Nb₅Cr (Cmmm) / r²SCAN / first-shell Cr bond distance (max.): 2.858 Å